Simulation summary

## HfGeSi2O8 (P21)
PBE results
remark: doubtful: it includes the strain energy of another functional's geometry
ΔH$_{mix}$ relative to HfSiO$_{4}$ (P21) and GeSiO$_{4}$ (P21): 6.972 meV/atom